compound; system; method; remark; ¹⁷O quadrupole coupling C_Q (eQV_zz/h) [MHz]; asymmetry parameter of the nuclear quadrupole interaction
amorphous InGaZnO4; "O atom (bonded to 3 In and 1 Zn; 3.28 Å from the defect) at an O vacancy holding two H (charge +2; as one H on metal and a hydroxyl; the missing O was bonded to 1 Ga and 3 Zn; nearest metals Zn at 1.8 Å, Zn at 1.9 Å, Zn at 2.7 Å, Ga at 3.1 Å and In at 3.4 Å)"; r2SCAN meta-GGA; "such values missed their lab check; a learned potential made the glass"; -3.42; 0.32